Calculated properties

PET-OMAD-S+D3(BJ) (machine-learned potential) gives cubic ordered Al$_{0.75}$In$_{0.25}$Sb (P$\bar{4}$3m, No. 215) a transverse elastic wave velocity in the polycrystal of 2.382 km s⁻¹ and a θ$_D$^el of 256.2 K. PET-MAD-S 1.6 (machine-learned potential) predicts that the (010) facet of monoclinic bismuth antimonide (BiSb) (P2$_1$/m, No. 11) (4.5 Å thick) has a surface energy per unit area of 0.27 J m⁻². DFT (PBE) predicts that the (100) surface of Fe2GeSi (P21) (4.6 Å film) has a net magnetization of 0.94 μB/atom. DFT (PBEsol) gives substitutional Bi on the Si site (site 3 of 4) in rhombohedral ordered Sn$_{0.2}$Si$_{0.8}$C (R3m, No. 160) (1 out of 16) an a of 3.208 Å, a lattice parameter c of 39.45 Å, a mean dopant-site bond length (CN = 4) of 2.174 Å and a ΔV/V (per-atom volumes) of 2.877 %.